CCSD(T)//PBE0-D3(BJ) gives the gas-phase reaction Al(CH3CH(CH2)CH3)2(N(CH3)2) → Al(CH3CH(CH2)CH3)(N(CH3)2)(CH3) + CH3CHCH2 (remark: the same calculation in ωB97M-V missed its lab check on main-group barriers) a ΔH‡ at 298 K for one step of 182.5 kJ/mol.